{"formula": "Ra₇Rh₂O₁₁", "sg": "I4/mmm", "xc": "r2SCAN", "mean energy of the filled oxygen p states [eV]": -2.28}
{"formula": "Ta₂O₃", "sg": "R3̄", "xc": "r2SCAN", "mean energy of the filled oxygen p states [eV]": -6.88}
{"formula": "TaNb₃O₆", "sg": "R3̄", "xc": "r2SCAN", "mean energy of the filled oxygen p states [eV]": -6.46}
{"formula": "orthorhombic perovskite SrRhO₃", "xc": "r2SCAN", "mean energy of the filled oxygen p states [eV]": -3.38}
{"formula": "Al₂Nb₇O₁₁", "sg": "P3̄m1", "xc": "r2SCAN", "mean energy of the filled oxygen p states [eV]": -6.40}
{"formula": "Ba₂RhO₄", "sg": "I4/mmm", "xc": "r2SCAN", "mean energy of the filled oxygen p states [eV]": -2.86}